Simulation summary

formula & space group & case & experiment & method & remark & result \\
\hline
monoclinic Rb4K2Fe2O5 & Cm & - & - & DFT-HSE06 & - & calculated maximum bandgap in the neighbourhood of the Fermi energy 2.727 eV; calculated energy gap between occupied and unoccupied states 2.727 eV; maximum site-projected spin moment 3.353 μ_B \\
trigonal Ge2As2Te5 & P-3m1 & - & - & DFT-HSE06 & - & calculated maximum bandgap in the neighbourhood of the Fermi energy 0.528 eV; calculated energy gap between occupied and unoccupied states 0.528 eV \\
rhombohedral Ga7Te10 & R32 & - & - & GW (G0W0 from PBE) & - & calculated maximum bandgap in the neighbourhood of the Fermi energy 1.648 eV; calculated energy gap between occupied and unoccupied states 1.648 eV \\
RbKPdBr4 & Pmmm & - & - & GAM & - & calculated maximum bandgap in the neighbourhood of the Fermi energy 1.115 eV; calculated energy gap between occupied and unoccupied states 1.115 eV \\
orthorhombic AgCu2PS4 & Pmn2_1 & substitutional Co on the Ag site, 1 out of 4 & - & DFT-HSE06 & - & calculated maximum bandgap in the neighbourhood of the Fermi energy 1.798 eV; calculated energy gap between occupied and unoccupied states 1.798 eV; net spin magnetization integrated over the cell 2 μ_B; maximum site-projected spin moment 1.862 μ_B \\
monoclinic Ga2Al2PAs3 & Cm & substitutional B on the Ga site (site 1 of 3), 25% B substitution & - & r²SCAN+rVV10 & - & calculated maximum bandgap in the neighbourhood of the Fermi energy 1.432 eV; calculated energy gap between occupied and unoccupied states 1.432 eV \\
tetragonal InGa2Al3P6 & P-4m2 & substitutional Ge on the Ga site, 1 out of 4 & - & DFT-HSE06 & - & calculated maximum bandgap in the neighbourhood of the Fermi energy 1.545 eV; calculated energy gap between occupied and unoccupied states 0.000 eV \\
monoclinic WMo3S7Te & Pm & neutral interstitial Te, 24-atom host supercell & - & DD-RSH-CAM & doubtful: the cells may differ in a second way, such as a distortion that only some of them made, so their differences needn't come from the stated change & calculated maximum bandgap in the neighbourhood of the Fermi energy 0.783 eV; calculated energy gap between occupied and unoccupied states 0.783 eV \\
monoclinic FeAsO4 & C2 & neutral antisite As on the Fe sublattice, 24-atom host supercell & - & DFT-HSE06 & - & calculated maximum bandgap in the neighbourhood of the Fermi energy 3.103 eV; calculated energy gap between occupied and unoccupied states 3.103 eV; net spin magnetization integrated over the cell 5 μ_B; maximum site-projected spin moment 4.009 μ_B \\
In3GaAl2P6 & Pm & - & - & DFT-HSE06 & - & calculated maximum bandgap in the neighbourhood of the Fermi energy 2.207 eV; calculated energy gap between occupied and unoccupied states 2.207 eV \\
cubic K4Ta3NbO12 & Im-3m & neutral K-site vacancy, 40-atom host supercell & - & vdW-DF-C09 & - & calculated maximum bandgap in the neighbourhood of the Fermi energy 2.050 eV; calculated energy gap between occupied and unoccupied states 0.000 eV \\
K2LaO6I & Fm-3m & neutral I vacancy, 40-atom cell & - & RS-DDH & - & calculated maximum bandgap in the neighbourhood of the Fermi energy 1.843 eV; net spin magnetization integrated over the cell 1 μ_B; maximum site-projected spin moment 0.091 μ_B \\
tetragonal Ag2AlBS4 & I-4 & substitutional Zn on the B site, 1 out of 5 & - & DFT-r2SCAN & - & calculated maximum bandgap in the neighbourhood of the Fermi energy 2.531 eV; calculated energy gap between occupied and unoccupied states 0.000 eV \\
Ca3N2 & C2/m & Si substituting for N (site 2 of 3), 1 in 12 & undoped Ca3N2 (α, anti-bixbyite, Ia-3): band gap 1.55 eV & DFT-HSE06 & - & calculated maximum bandgap in the neighbourhood of the Fermi energy 1.035 eV; calculated energy gap between occupied and unoccupied states 1.035 eV; net spin magnetization integrated over the cell 1 μ_B; maximum site-projected spin moment 0.384 μ_B \\
triclinic TeSe3O & P1 & substitutional I on the Se site (site 4 of 6), 1 out of 18 & - & DFT (LDA) & doubtful: the moment doesn't fit the electron count, so bands are partly filled on this k-mesh & calculated maximum bandgap in the neighbourhood of the Fermi energy 0.307 eV; calculated energy gap between occupied and unoccupied states 0.000 eV \\
Mg2Cd4S3Se3 & P2/m & neutral Mg vacancy, 24-atom cell & - & DFT-HSE06 & - & calculated maximum bandgap in the neighbourhood of the Fermi energy 0.722 eV; calculated energy gap between occupied and unoccupied states 0.000 eV \\
monoclinic CaV2O5 & P2_1/m & - & - & GW (G0W0 from r²SCAN) & doubtful & calculated maximum bandgap in the neighbourhood of the Fermi energy 2.666 eV \\
monoclinic Ga2Al4As5Sb & Cm & substitutional S on the As site (site 2 of 5), 1 out of 15 & - & DFT-HSE06 & - & calculated maximum bandgap in the neighbourhood of the Fermi energy 1.594 eV; calculated energy gap between occupied and unoccupied states 0.000 eV \\
triclinic InGa5Al2Sb8 & P1 & neutral antisite Ga on the Al sublattice (site 1 of 2), 32-atom host supercell & - & DFT-r2SCAN & - & calculated maximum bandgap in the neighbourhood of the Fermi energy 0.241 eV; calculated energy gap between occupied and unoccupied states 0.241 eV \\
triclinic Sn2Ge4SeTe5 & P1 & neutral Sn-site vacancy (next to 1 Se and 5 Te), 24-atom host supercell & - & DFT-HSE06 & - & calculated maximum bandgap in the neighbourhood of the Fermi energy 0.437 eV; calculated energy gap between occupied and unoccupied states 0.000 eV \\
Sc4AlN5 & I4/m & neutral N vacancy (next to 1 Al and 5 Sc), 30-atom cell & - & DFT-PBEsol & - & calculated maximum bandgap in the neighbourhood of the Fermi energy 0.281 eV; calculated energy gap between occupied and unoccupied states 0.000 eV \\
MgCd5STe5 & P3m1 & Bi substituting for S, 1 in 4 & - & DD-RSH-CAM & doubtful & calculated maximum bandgap in the neighbourhood of the Fermi energy 0.839 eV; calculated energy gap between occupied and unoccupied states 0.839 eV \\
tetragonal Sn6SiO8 & I-4m2 & substitutional Se on the Sn site, 1 out of 12 & - & DFT (LDA) & - & calculated maximum bandgap in the neighbourhood of the Fermi energy 1.057 eV; calculated energy gap between occupied and unoccupied states 1.057 eV \\
monoclinic Sr2UCu2S5 & C2/m & neutral Sr-site vacancy, 30-atom host supercell & - & CAM-B3LYP & doubtful & calculated maximum bandgap in the neighbourhood of the Fermi energy 3.009 eV; calculated energy gap between occupied and unoccupied states 3.009 eV \\